Computed values

crystal  symmetry  theory  remark  result
ordered Al1.5In0.5BN3  P1  PET-MAD-S 1.6+D3(BJ) (machine-learned potential)  -  ΔEf -1.1 eV atom⁻¹
YSc2GaN4 (yttrium scandium gallium nitride)  R3m  PBEsol  -  computed VBM–CBM gap 0.5 eV
TaNbAl6  C2/m  LDA  -  DOS within ~0.4 eV of EF 0.169 states/eV per atom
TlGaAs2 (thallium gallium arsenide)  P4/mmm  PBEsol  doubtful: the k-mesh, or the interpolation on it, may be too coarse  DOS within ~0.2 eV of EF 0.521 states/eV per atom; mean Fermi speed 6.906 10⁵ m/s